DFT results

## Y2Ir4ZnGa3 (P-4m2)
r²SCAN results
ρλ product along the least favorable axis: 26.9 ×10⁻¹⁶ Ω m²

## YCo3Si2 (P6/mmm)
r²SCAN results
imaginary part of the dielectric constant due to interband transitions at 3 eV: 10
imaginary part of the dielectric constant due to interband transitions at 5 eV: 8.6

## CaGd2Te4 (P2/m)
r²SCAN+rVV10 shifted to the HSE06 gap results
refractive index at 31° from [001] at a wavelength of 589 nm: 3.14
index of refraction for b-polarized light (589 nm): 3.41
index of refraction at 13° to the a-axis for a wavelength of 589 nm: 3.63

## Mn2NiO6 (No. 12)
r²SCAN+U+rVV10 results
me*[001]: 1.5 m₀
electron effective mass perpendicular to the bc plane: 1.6 m₀
me*[010]: 1.6 m₀

## Ge6Mn6Sr (No. 65)
r²SCAN results
elastic shear modulus: 39.1 GPa
E-modulus: 96.8 GPa
transverse contraction ratio: 0.24
density: 6.43 g/cm³
incompressibility K: 56.2 GPa
universal anisotropy index A^U: 1.1

## Fe4P4V5 (No. 87)
r²SCAN results
n(V 3d) per atom summed over filled states: 4.1
centroid of the occupied V 3d PDOS (EF = 0): -2.22 eV
n(Fe 3d) per atom summed over filled states: 6.8
centroid of the occupied Fe 3d PDOS (EF = 0): -2.99 eV
n(P 3p) per atom summed over filled states: 3.8
centroid of the occupied P 3p PDOS (EF = 0): -5.47 eV

## Au3BaMg9 (No. 12)
r²SCAN results
electric field gradient (EFG) Vzz at barium nuclei: 3.41 ×10²¹ V/m²
(Vxx − Vyy)/Vzz at the Ba site: 0.34
Ba quadrupolar coupling constant CQ (absolute value): 19.4 MHz
position of the highest-frequency peak in the barium NQR spectrum: 9.91 MHz

## B20Na3 (No. 65)
r²SCAN results
position of the reflectivity dip: 680 nm
reflectance at the dip: 8 %

## LiNaO4Se (No. 82)
r²SCAN results
me* (∥ ab): 0.69 m₀
me*[001]: 0.62 m₀

## AuF8Pd2 (No. 12)
r²SCAN results
ΔE_hull: 98 meV per atom
cohesive energy: 2.96 eV atom⁻¹
density: 5.93 g/cm³
energy of formation including the spin-orbit interaction: -1.270 eV atom⁻¹

## AgBiS8Y4 (No. 160)
r²SCAN+rVV10 results
conduction-band effective mass: 0.76 m₀

## As2SrTh (No. 166)
HSE06 results
calculated energy gap: 0.7 eV

## Co2Fe7Y3 (No. 166)
r²SCAN results
logarithmic volume derivative of the magnetic moment: 0.70
incompressibility K: 112 GPa

## AgC2FeO6 (No. 148)
r²SCAN+U results
electric field gradient (EFG) Vzz at silver nuclei: -3.36 ×10²¹ V/m²
(Vxx − Vyy)/Vzz at the Ag site: 0.01
electric field gradient (EFG) Vzz at iron nuclei: 1.02 ×10²¹ V/m²
(Vxx − Vyy)/Vzz at the Fe site: 0.02
electric field gradient (EFG) Vzz at carbon nuclei: 2.85 ×10²¹ V/m²
(Vxx − Vyy)/Vzz at the C site: 0.00

## C18H6Mg3O12 (No. 148)
r²SCAN+rVV10 results
VB1–VB2 splitting: 0.00 eV

## Al6Ba2O11 (No. 58)
r²SCAN results
conduction-band effective mass: 0.43 m₀